Compound  Case  Functional  Distance between the Al and Cl atoms whose bond is broken in the reaction [Å]  Al-Cl Mayer bond order (bond broken by the reaction)  Distance between the H and Br atoms whose bond is broken in the reaction [Å]  H-Br Mayer bond order (bond broken by the reaction)  Al-Br bond distance (bond that forms during the reaction) [Å]  Al-Br MBO (bond formed on reaction)
product complex (PC) for AlCl3 + HBr → AlBrCl2 + HCl (protolysis, gas phase)  singlet  ωB97X-D3(BJ)  2.50  0.42  2.87  0.00  2.26  1.15